DFT results

Task: estimate the r2SCAN meta-GGA result for Ba3ZrTi2O9 [Amm2] (P = 3 GPa).
Answer: volume per atom 13 Å³ per atom